Computed values

[r2SCAN meta-GGA] HfPd₃ (P6₃/mmc): density = 13.08 g/cm³, energy above competing phases = 33 meV/atom, cohesive energy = 5.51 eV/atom, states at Fermi level = 0.32 per eV per atom